Calculated properties

InGa2Al2As2P3 [Cm] was studied in DFT (PBE), where its energy of mixing from InGa2Al2As5 and InGa2Al2P5 in the Cm structure equals 3.765 meV/atom and its hole mass (harmonic mean over directions) equals 0.194 m_e.